[GGA-PBEsol] LaSi2Zn (P21/m): average distance from the Si site to its first coordination shell = 2.446 angstrom